## GdV4Mn3O12 in Im-3, Ni substituting for Mn, 1 in 6
r²SCAN results
substitution energy: 2.06 eV

## TiHf2TaSe8 in C2/m, no. 12, Sb incorporated on the Se sublattice (SbSe) (next to 1 Hf and 2 Ta), substitution level 1/24
rVV10 results
substitution energy: 1.70 eV

## Bi2Se3O10 in C2/c, no. 15, P incorporated on the Se sublattice (PSe) (3-fold site), substitution level 1/6
HSE results
substitution energy: -4.16 eV

## Li2BrI in Cm, no. 8, Cl incorporated on the Br sublattice (ClBr) (site 1 of 2), substitution level 1/12
GGA-PBEsol results
substitution energy: -0.37 eV

## Nb3WCr8 in P3m1, no. 156, Zr incorporated on the Nb sublattice (ZrNb) (next to 12 Cr, 3 Nb and 1 W), substitution level 1/9
PET-OMAD-S (machine-learned potential) results
substitution energy: 0.04 eV

## CdZn3STe3 in Pm, no. 6, I incorporated on the Te sublattice (ITe) (site 3 of 6), substitution level 1/12
HSE results
remark: doubtful: it includes the strain energy of another functional's geometry
substitution energy: 1.42 eV

## chalcopyrite MgGeP2, As incorporated on the Mg sublattice (AsMg), substitution level 1/8
PET-OMAD-S (machine-learned potential) results
substitution energy: 2.39 eV

## Ti in P6/mmm, no. 191, substitutional Pb (PbTi) (14-fold site), substitution level 1/36
r²SCAN results
substitution energy: -0.04 eV

## HfZrCu2Sn4 in P4mm, no. 99, Sc incorporated on the Zr sublattice (ScZr), substitution level 1/4
r²SCAN results
substitution energy: -0.12 eV

## L12 PtCu3, As incorporated on the Pt sublattice (AsPt), substitution level 1/8
GGA-PBEsol results
substitution energy: 0.36 eV

## Mg4STe3 in Pmn21, no. 31, Cl incorporated on the S sublattice (ClS), substitution level 1/4
SevenNet-l3i5 (machine-learned potential) results
substitution energy: 0.17 eV

## Pb2As3O6Br in P21/m, no. 11, Sn incorporated on the As sublattice (SnAs) (site 1 of 3), substitution level 1/12
r²SCAN results
substitution energy: 0.62 eV

## Hf3Ge2 in P4/mbm, no. 127, Sr incorporated on the Hf sublattice (SrHf) (4-fold site), substitution level 1/18
r²SCAN results
substitution energy: 3.10 eV

## zincblende GaAs in F-43m, no. 216, In incorporated on the Ga sublattice (InGa), substitution level 1/27
GAM results
substitution energy: 0.53 eV

## SnGe13C2 in Cm, no. 8, As incorporated on the Ge sublattice (AsGe) (site 1 of 13), substitution level 1/39
r²SCAN results
substitution energy: 0.72 eV

## MgLaPt in P4/nmm, no. 129, Ir incorporated on the Pt sublattice (IrPt), substitution level 1/8
r²SCAN results
substitution energy: 0.73 eV

## InGaAs2 in I-42m, no. 121, Sn incorporated on the In sublattice (SnIn) (site 1 of 2), substitution level 1/8
MS0 results
remark: doubtful: it includes the strain energy of another functional's geometry
substitution energy: 0.92 eV

## Fe7Co2PtNi4 in P2/m, Cu substituting for Co, 1 in 4
GGA-PBEsol results
substitution energy: 0.02 eV

## Ir3Si2 in P-3m1, no. 164, Cu incorporated on the Ir sublattice (CuIr) (11-fold site), substitution level 1/18
GGA-PBEsol results
substitution energy: 1.47 eV

## wurtz-stannite MgCu2SiSe4, Cl incorporated on the Se sublattice (ClSe) (site 1 of 3), substitution level 1/16
r²SCAN results
substitution energy: 0.64 eV

## Zr4Co7Ge6 in Im-3m, Sb substituting for Ge, 1 in 12
AM05 results
remark: doubtful: it includes the strain energy of another functional's geometry
substitution energy: 1.06 eV

## Cs2PdI2Cl4 in I4/mmm, no. 139, K incorporated on the Cs sublattice (KCs), substitution level 1/8
GGA-PBEsol results
substitution energy: 0.40 eV

## Ge5Si2C in Cmm2, no. 35, N incorporated on the C sublattice (NC), substitution level 1/4
PET-OMAD-S (machine-learned potential) results
substitution energy: -0.53 eV

## Ca6Mg2O in Fm-3m, Cl substituting for O, 1 in 4
MS0 results
remark: doubtful: it includes the strain energy of another functional's geometry
substitution energy: 2.85 eV